Computed values

We ran r2SCAN on lanthanum niobate [P2/c, monoclinic] (at 600 K) and found that its phonon thermal conductivity along the a axis is 3.0 W m-1 K-1, its κ$_{L}$,b is 2.4 W m-1 K-1 and its lattice thermal conductivity κ$_{l}$ in the c direction is 3.0 W m-1 K-1.
When GaScS$_{3}$ [Pnma, orthorhombic] is calculated with r2SCAN, the Fröhlich polaron constant α of conduction electrons is 1.94, the polaronic binding energy of a conduction electron is 87 meV and the mean polar LO phonon energy is 44 meV.
When n-type carriers in AlInSr$_{2}$S$_{5}$ [Cmc2$_{1}$, orthorhombic] is calculated with HSE06+SOC, the S at carrier concentration 1e+18 cm⁻³ and T = 600 K is -494 uV/K, the S at carrier concentration 1e+19 cm⁻³ and T = 600 K is -304 uV/K, the S at carrier concentration 1e+20 cm⁻³ and T = 600 K is -164 uV/K and the S at carrier concentration 1e+21 cm⁻³ and T = 600 K is -89 uV/K.
We ran HSE06 on mobile electrons in Er2NiAs2 (erbium nickel arsenide) [P63/mmc] and found that its maximum PF/τ at 300 K is 3.6 ×10¹⁰ W/(m K² s), its maximum PF/τ at 600 K is 9.9 ×10¹⁰ W/(m K² s) and its maximum PF/τ at 900 K is 16 ×10¹⁰ W/(m K² s).
We ran r2SCAN and HSE06 on iridium tetrafluoride [Fdd2, orthorhombic] and found that its ε$_{inf}$ is 2.96, its ionic dielectric constant ε$_{ion}$ is 1.50, its refractive index (RI) is 1.72, its birefringence Δn is 0.153, its normal-incidence reflectivity from ε$_{∞}$ is 0.070 and its high-frequency polarizability α$_{∞}$ is 6.04 Å³ per formula unit.
We ran r2SCAN+U on olivine-type lithium manganese arsenate and found that its mean Li on-site force constant is 40 N/m, its mean Mn on-site force constant is 138 N/m, its mean As on-site force constant is 793 N/m and its mean O on-site force constant is 248 N/m.
When V$_{3}$NiO$_{8}$ [P1, triclinic] is calculated with r2SCAN+U and HSE06 (remark: signs depend on the cell's orientation), the piezoelectric coefficient d$_{11}$ is -1.2 pC/N, the piezoelectric coefficient d$_{12}$ is -0.1 pC/N, the piezoelectric coefficient d$_{13}$ is 2.9 pC/N, the piezoelectric coefficient d$_{14}$ is 0.7 pC/N, the piezoelectric coefficient d$_{15}$ is -3.2 pC/N and the piezoelectric coefficient d$_{16}$ is -4.3 pC/N.
When Tl$_{2}$Ni(SO$_{4}$)$_{2}$·6H$_{2}$O [P2$_{1}$/c, monoclinic] is calculated with r2SCAN+U and HSE06, the ε$_{inf}$ is 2.57, the ionic dielectric constant ε$_{ion}$ is 5.58, the refractive index (RI) is 1.60, the birefringence Δn is 0.019, the normal-incidence reflectivity from ε$_{∞}$ is 0.054 and the high-frequency polarizability α$_{∞}$ is 27.4 Å³ per formula unit. Experiment gives it a refractive index of 1.6183 (at 589 nm, middle principal value) and a size of the birefringence of 0.02 (monoclinic Tutton's salt, single crystal, at 589 nm).
When Pd$_{7}$P$_{3}$ [R$\bar{3}$, rhombohedral] is calculated with PBEsol, the ħω_p is 3.0 eV, the Fermi-surface rms of the electron group velocity is 0.37 ×10⁶ m/s, the sum of the spin-up and spin-down DOS at the Fermi energy is 0.34 per eV per atom, the λ$_{ep}$ is 0.51, the transport e-ph coupling strength (λ$_{tr}$) is 0.53 and the energy below which phonons contribute 50% of the transport coupling constant λ$_{tr}$ is 8.8 meV.
When ammonium aluminium borohydride [Fddd, orthorhombic] is calculated with r2SCAN+rVV10, the mean N on-site force constant is 1036 N/m, the mean H on-site force constant is 168 N/m, the mean Al on-site force constant is 235 N/m and the mean B on-site force constant is 510 N/m.
We ran r2SCAN+rVV10 on Sn$_{3}$Ag$_{2}$Te$_{4}$ [C2/m, monoclinic] and found that its volume per atom is 28.9 Å^3/atom.
We ran HSE06 on holes in terbium titanate [Fd$\bar{3}$m, cubic] and found that its S at carrier concentration 1e+18 cm⁻³ and T = 300 K is 705 uV/K, its S at carrier concentration 1e+19 cm⁻³ and T = 300 K is 507 uV/K, its S at carrier concentration 1e+20 cm⁻³ and T = 300 K is 311 uV/K and its S at carrier concentration 1e+21 cm⁻³ and T = 300 K is 132 uV/K.
We ran r2SCAN on thallium fluoroberyllate [Pnma, orthorhombic] and found that its shortest Be–F bond length is 1.54 Å and its shortest Tl–F bond length is 2.73 Å.
When SnInAuSe$_{3}$ [Cmcm, orthorhombic] is calculated with r2SCAN+SOC (remark: The undoped crystal's own electrons and holes change the coefficient by 10 μV/K or more up to 10¹⁹ per cm³ at 600 K and up to 10¹⁹ at 900 K, and the second set's often at heavier doping and lower temperature too. Those values hang on the gap, and on giving electrons and holes the same relaxation time. r2SCAN usually makes a gap too narrow. HSE06 gives these bands a gap of 0.63 eV), the intrinsic Seebeck coefficient along the c axis at 300 K is -20 uV/K, the intrinsic Seebeck coefficient along the c axis at 600 K is -68 uV/K and the intrinsic Seebeck coefficient along the c axis at 900 K is -68 uV/K.
We ran HSE06+SOC on holes in calcium orthovanadate [R$\bar{3}$m, rhombohedral] and found that its maximum PF/τ at 300 K is 12 ×10¹⁰ W/(m K² s), its maximum PF/τ at 600 K is 33 ×10¹⁰ W/(m K² s) and its maximum PF/τ at 900 K is 44 ×10¹⁰ W/(m K² s).
We ran r2SCAN on chalcopyrite zinc silicon nitride (at 300 K) and found that its median phonon MFP for thermal transport is 640 nm, its median phonon group velocity (heat-carrying modes) is 4.9 km/s and its thermal-conductivity-weighted median phonon lifetime is 97 ps.
We ran r2SCAN on scandium dihydrogen phosphate [R3c, rhombohedral] (remark: without LO-TO splitting) and found that its top zone-centre optical mode is 3494 cm-1.
We ran r2SCAN+SOC on n-type carriers in In$_{3}$AsSe$_{3}$ [Pmn2$_{1}$, orthorhombic] (remark: The undoped crystal's own electrons and holes change the coefficient by 10 μV/K or more up to 10¹⁸ per cm³ at 900 K, and the second set's often at heavier doping and lower temperature too. Those values hang on the gap, and on giving electrons and holes the same relaxation time. r2SCAN usually makes a gap too narrow. HSE06 gives these bands a gap of 1.01 eV) and found that its S at carrier concentration 1e+18 cm⁻³ and T = 600 K is -308 uV/K, its S at carrier concentration 1e+19 cm⁻³ and T = 600 K is -138 uV/K and its S at carrier concentration 1e+20 cm⁻³ and T = 600 K is -43 uV/K.
We ran r2SCAN on V6C5 [P3112] (at 600 K) and found that its frequency at 50% cumulative lattice thermal conductivity for 100 nm grains is 156 cm-1 and its frequency at 90% cumulative lattice thermal conductivity for 100 nm grains is 209 cm-1.
We ran r2SCAN on GaPO4 [C2221] and found that its rms displacement of Ga along the a axis at 298 K is 0.096 Å, its rms displacement of Ga along the b axis at 298 K is 0.098 Å, its root-mean-square displacement of gallium along the c axis at 298 K is 0.095 Å, its rms displacement of P along the a axis at 298 K is 0.093 Å, its rms displacement of P along the b axis at 298 K is 0.090 Å and its root-mean-square displacement of phosphorus along the c axis at 298 K is 0.093 Å.
We ran HSE06 on the XPS In 3d5/2 signal of bismuth indate [Pnma, orthorhombic] and found that its binding energy relative to the valence band maximum is 440.09 eV.
We ran r2SCAN+SOC on electrons in ZrPtSi [Pnma] (remark: The undoped crystal's own electrons and holes change the coefficient by 10 μV/K or more up to 10²⁰ per cm³ at 300 K, up to 10²⁰ at 600 K and up to 10²¹ at 900 K, and the second set's often at heavier doping and lower temperature too. Those values hang on the overlap, and on giving electrons and holes the same relaxation time. HSE06 gives these bands no gap) and found that its S at carrier concentration 1e+18 cm⁻³ and T = 300 K is -15 uV/K, its S at carrier concentration 1e+19 cm⁻³ and T = 300 K is -16 uV/K, its S at carrier concentration 1e+20 cm⁻³ and T = 300 K is -25 uV/K and its S at carrier concentration 1e+21 cm⁻³ and T = 300 K is -27 uV/K.
We ran r2SCAN on marcasite lithium superoxide (remark: may be too low, without LO-TO splitting) and found that its max. phonon frequency is 1247 cm-1.
When n-type carriers in hexagonal praseodymium hydroxide is calculated with r2SCAN+SOC, the maximum PF/τ at 300 K is 3.1 ×10¹⁰ W/(m K² s), the maximum PF/τ at 600 K is 8.3 ×10¹⁰ W/(m K² s) and the maximum PF/τ at 900 K is 14 ×10¹⁰ W/(m K² s).
We ran r2SCAN on high-pressure clinoenstatite (magnesium metasilicate) [C2/c, monoclinic] and found that its percent a-axis strain at 1% volumetric strain is 0.38, its percent change in lattice parameter b per 1% change in volume is 0.39 and its % change in c per 1% change in cell volume is 0.33.
We ran r2SCAN+rVV10 on CrIn$_{2}$Te$_{4}$ [P$\bar{3}$m1, trigonal] and found that its vibrational contribution to the free energy at 50 K is 18 meV per atom, its vibrational contribution to the free energy at 100 K is 10 meV per atom, its vibrational contribution to the free energy at 200 K is -21 meV per atom, its vibrational contribution to the free energy at 298 K is -63 meV per atom, its vibrational contribution to the free energy at 600 K is -236 meV per atom and its vibrational contribution to the free energy at 1000 K is -527 meV per atom.
We ran r2SCAN on Cu$_{2}$EuNaF$_{8}$ [I422, tetragonal] and found that its volume per atom is 12.6 Å^3/atom.
We ran r2SCAN+SOC on n-type carriers in La$_{2}$BaSe$_{4}$ [I$\bar{4}$2d, tetragonal] and found that its maximum PF/τ at 300 K is 17 ×10¹⁰ W/(m K² s), its maximum PF/τ at 600 K is 35 ×10¹⁰ W/(m K² s) and its maximum PF/τ at 900 K is 43 ×10¹⁰ W/(m K² s).
When holes in KSrAsO$_{4}$·8H$_{2}$O [I4$_{1}$md, tetragonal] is calculated with r2SCAN+SOC (remark: The holes are so heavy that they may hop rather than move in bands, which the calculation assumes), the S at carrier concentration 1e+18 cm⁻³ and T = 900 K is 832 uV/K, the S at carrier concentration 1e+19 cm⁻³ and T = 900 K is 634 uV/K, the S at carrier concentration 1e+20 cm⁻³ and T = 900 K is 436 uV/K and the S at carrier concentration 1e+21 cm⁻³ and T = 900 K is 235 uV/K.
We ran r2SCAN and r2SCAN+rVV10 on In2Te3 [I41md] and found that its ordinary index of refraction n$_{o}$ (E ⊥ c) is 2.603 and its index of refraction for c-polarized light is 2.493.
We ran r2SCAN on HfTe3 [P21/m] and found that its ħω_p is 2.9 eV, its Fermi-surface rms of the electron group velocity is 0.53 ×10⁶ m/s, its logarithmic average phonon frequency ω$_{log}$ is 9.4 meV, its coupling-weighted RMS phonon energy is 12 meV, its product λ⟨ω²⟩ of electron-phonon coupling strength and mean-square phonon energy is 110 meV² and its median phonon energy weighted by α²F(ω)/ω is 11 meV.
We ran r2SCAN on InAu$_{2}$Ho$_{2}$ [P4/mbm, tetragonal] and found that its λ$_{ep}$ is 0.54, its relative contribution of the three lowest phonon branches to λ is 30 %, its superconducting transition temperature neglecting 4f magnetic moments is 0.74 K, its SC transition temperature including gap anisotropy in the absence of 4f moments is 1.0 K, its McMillan T$_{c}$ neglecting 4f magnetic moments is 0.88 K and its T$_{c}$ (Allen-Dynes, no 4f moments) is 0.90 K.